First-principles data

At the DFT-r2SCAN level, Cu3W on amorphous SiO2 (remark: a learned potential made the glass) shows an effective gate work function φ_m,eff of 3.90 eV, a Φ_m,vac (separated metal slab) of 4.22 eV and an unrelaxed work of separation of 0.442 J/m².
According to r²SCAN+rVV10 with HSE06 band edges, a cubic LuPd(100) contact on cubic CaO(100) (remark: this method failed a lab check: a barrier's change between two metals on one substrate) has an electron barrier height of 0.114 eV and a hole barrier height of 5.20 eV.
According to r²SCAN+rVV10, orthorhombic MgTe2O5(110) deposited on hexagonal MoSe2(0001) has a work per unit area to separate the interface into two free surfaces of 0.276 J/m², a shortest interatomic distance across the interface of 3.13 angstrom and a dipole-induced potential shift at the interface of 0.260 eV.
According to r²SCAN+rVV10 with HSE06 band edges, a cubic LuRh2(110) contact on cubic La2Hf2O7(110) (remark: this method failed a lab check: a barrier's change between two metals on one substrate) has an electron barrier height of 2.17 eV and a hole barrier height of 3.74 eV.
At the r²SCAN+rVV10 level, orthorhombic ThS2(001) deposited on hexagonal MoSe2(0001) shows a work per unit area to separate the interface into two free surfaces of 0.383 J/m², a shortest interatomic distance across the interface of 3.21 angstrom and a dipole-induced potential shift at the interface of 0.802 eV.
At the r²SCAN+rVV10 level, fcc Pt(100) deposited on cubic FeSi(100) shows a shortest interatomic distance across the interface of 2.25 angstrom and a dipole-induced potential shift at the interface of 1.18 eV.
At the r²SCAN+rVV10 with HSE06 band edges level, a fcc Al(111) contact on trigonal BaMg2Sb2(0001) (remark: this method failed a lab check: a barrier's change between two metals on one substrate) shows an electron barrier height of 0.332 eV and a hole barrier height of 0.834 eV.
At the r²SCAN+rVV10 with HSE06 band edges level, cubic Mg2Sn(110) on top of tetragonal CuInSe2(110) shows a ΔE_v (film relative to the substrate) of 0.773 eV and a ΔE_c (film relative to the substrate) of 0.0726 eV.